DFT results

Q: What does HSE06 hybrid DFT give for AgGaPH (P3m1) (constrained to the KGaPH lattice)?
A: The theoretical electronic band gap is 1.41 eV.